β-Si3N4 (space group P63/m), Ti on Si's site next to interstitial H, charge -1, Cs symmetry, local vibrational mode: the 2nd highest of 8 / r2SCAN meta-GGA / fraction of the mode's kinetic energy localized on the defect's H atom 0.94 / KE(N)/KE(mode) for N at 2.06 Å from defect H (higher ratio of 2 such atoms) 0.03 / fractional contribution to the mode's kinetic energy from the smaller contributor of 2 nitrogen atoms 2.06 Å from the defect's hydrogen 0.03 / polar angle θ of the displacement relative to c (defect H) 5 deg
the reaction CH3OH* → CH2OH* + H* on Co/Si-terminated CoSi2(110) / RPBE//rev-vdW-DF2 (remark: not checked against measurements) / ΔE$_{r}$ (each adsorbed species calculated separately) 0.32 eV
adsorbate-free Co(0001) surface, ordered monolayer of the phosphonic acid C12H27O3P (R-PO(OH)2 → RPO3* + H2, R = dodecyl), packing density 3.81 molecules/nm², 1 per supercell / optB88-vdW on rev-vdW-DF2 geometries (remark: not checked against measurements) / ΔE$_{rxn}$ per molecule (vs uncoated surface + gas, negative if favourable) -2.31 eV
Mo(NMe2)4 adsorbed on bare monoclinic WO3(001), undissociated, 0.92 molecules/nm² / RPBE-D3//r2SCAN+rVV10 (remark: not checked against measurements; the gap nearly closes, so it's sensitive to the cell and method) / energy of adsorption, negative when adsorption is favorable -2.88 eV
cubic AlNi (space group Pm$\bar{3}$m, #221), manganese on a nickel site at an antiphase domain boundary lying on (110), 1/2[1$\bar{1}$1] shift, after a sideways translation away from the ideal geometry / r2SCAN meta-GGA / μ(Mn) at the nearest site to the fault plane 3.26 μB / μ(Mn) far from the fault 3.07 μB
gas-phase reaction TaF5(thf) → TaF5 + THF, thf: tetrahydrofuran / a collision-limit estimate on CCSD(T)//PBE0-D3(BJ) (remark: not checked against measurements) / upper bound on log10(k∞/s⁻¹) at 200 °C 4.1 / upper bound on log10(k∞/s⁻¹) at 300 °C 6.6 / upper bound on log10(k∞/s⁻¹) at 400 °C 8.3
In_Mo defect 2.4 Å beneath the Si-terminated (110) surface of Mo$_{3}$Si / rev-vdW-DF2 / vertical position of In above the clean surface's outermost atoms -2.30 Å / distance of In from the ideal lattice position 0.09 Å / minimum In–Si interatomic distance 2.58 Å / minimum In–Mo interatomic distance 2.63 Å / QTAIM charge of In 0.17 e / maximum host-atom displacement Δr$_{max}$ 0.26 Å
α-cristobalite SiO2(101) with 4.9 single silanols per nm², reaction O-H* + HfCp2Cl2 → O-Hf(C5H5)2Cl* + HCl (first ligand exchange), 1.63 nm² cell / HSE06-D3(BJ)//r2SCAN+rVV10 (remark: r2SCAN+rVV10 missed its lab check on barriers) / barrier height referenced to the adsorbed state 0.54 eV / ΔE‡ measured from the infinitely separated reactants -0.48 eV / reverse barrier from the adsorbed products 0.43 eV / overall activation energy, largest rise from any state to a later one, with desorption included 0.63 eV
the reaction Si(CH3)(OC(CH3)(CHC(CH3)(O)))* → SiOC(CH3)(CHC(CH3)(O))* + CH3* on Ru(0001) / r2SCAN+rVV10//rev-vdW-DF2 (remark: not checked against measurements) / ΔE$_{r}$ (each adsorbed species calculated separately) 0.35 eV
otherwise hydrogen-covered silicon (001)-(2×1) surface, reaction P(SiH3)3(g) → P(SiH3)2* + SiH3* (dissociative adsorption) at the two atoms of one dimer (bare Si and bare Si), periodic surface cell, 2.36 nm² / HSE06-D3(BJ)//r2SCAN+rVV10 (remark: not checked against measurements) / adsorption energy before reaction (negative if bound) -1.80 eV / ΔE$_{rxn}$ from the separated reactants to the product -3.01 eV
low-density non-crystalline InGaZnO$_{4}$ (mass density 4.75 g/cm³), In atom (neighbours O at 2.08, 2.09, 2.11 and 2.12 Å; H at 2.00 Å; nearest metal Zn at 3.13 Å; 2.0 Å from the defect) at an O vacancy holding two H (charge +1; as two H on metals; the missing O was bonded to 2 In and 1 Ga; nearest metals Ga at 1.7 Å, In at 2.0 Å, In at 2.4 Å, Ga at 3.3 Å and Zn at 3.9 Å) / r2SCAN meta-GGA (remark: a learned potential made the glass; the structure isn't a minimum in HSE06; this form is never the stable one in HSE06) / s-orbital spin population in the atom's PAW sphere -0.002 electrons / α minus β p-electron population in the atom's PAW sphere -0.002 electrons / atomic d spin population ρ$_{d}$ within the PAW radius 0.001 electrons
wurtzite BeO with Mg on 8.33% of the cation sites, stress-free, one quasi-random Be44Mg4O48 cell / r2SCAN+rVV10 / effective coordination number (ECN) of Be 4.0 / d$_{mean}$(Be), bond length 1.652 Å / effective coordination number (ECN) of Mg 4.0 / d$_{mean}$(Mg), bond length 1.881 Å / effective coordination number (ECN) of O 3.8 / d$_{mean}$(O), bond length 1.659 Å
iPrOH adsorbed on hydroxylated wurtzite ZnO(10-10), with 3.0 terminal OH, 3.0 bridging OH and 3.0 H2O per nm², undissociated, 0.75 molecules/nm² / RPBE-D3//r2SCAN+rVV10 (remark: not checked against measurements) / energy of adsorption, negative when adsorption is favorable -0.71 eV
CH$_{3}$C(CH$_{3}$)(O)NC(CH$_{3}$)N* → CH$_{3}$C(CH$_{3}$)NC(CH$_{3}$)N* + O* on Cu(111) / harmonic transition-state theory on rev-vdW-DF2 (remark: this method missed its lab check on barriers) / log10 of the forward rate constant in s⁻¹ at 200 °C 5.1 / log10 of the forward rate constant in s⁻¹ at 300 °C 6.5 / log10 of the forward rate constant in s⁻¹ at 400 °C 7.4 / base-10 logarithm of the per-site reverse rate constant in s⁻¹ at 300 °C and unit coverages 6.9
bare W(110) against amorphous Si$_{3}$N$_{4}$ having 4.3 NH$_{2}$ and 4.3 NH sites per nm², initial uptake of Mo(CO)6 after the inhibitor trimethylamine (100 Pa; a full layer wherever it stays), p$_{precursor}$ = 10 Pa / transition-state theory on r2SCAN+rVV10 (no better than guessing on published processes) (remark: this method missed its lab check on sticking probabilities; first steps on ideal surfaces, not a film's selectivity; one patch of a glass that a learned potential made; the slab has a lower form; this approach missed its lab check on selectivity; uptake on W(110) is rough) / log10(R_W(110)/R_Si$_{3}$N$_{4}$) for uptake at 150 °C 3.9 / log10(R_W(110)/R_Si$_{3}$N$_{4}$) for uptake at 250 °C 2.8 / log10(R_W(110)/R_Si$_{3}$N$_{4}$) for uptake at 350 °C 2.0
decomposition of the SiH adsorbate to H and Si adatoms on silicon-terminated tetragonal MoSi$_{2}$(112) / r2SCAN+rVV10//rev-vdW-DF2 (remark: not checked against measurements; the surface itself rearranges) / ΔE$_{r}$ (each adsorbed species calculated separately) -0.34 eV